{"formula": "Mo3OsPt2", "sg": "Pmma", "case": "(100) surface, slab: large", "xc": "DFT (r2SCAN)", "E_ads of H2O (r2SCAN) [eV]": -0.90, "E_ads of NH3 (r2SCAN) [eV]": -1.33, "r²SCAN relative adsorption energy ΔΔE_ads(H2O − NH3) [eV]": 0.42}